First-principles data

r²SCAN run on HfZrTiN (Cm), 2/2 SL finished: mean distance from Zr to its nearest neighbour = 2.269 Å, mean distance from Ti to its nearest neighbour = 2.133 Å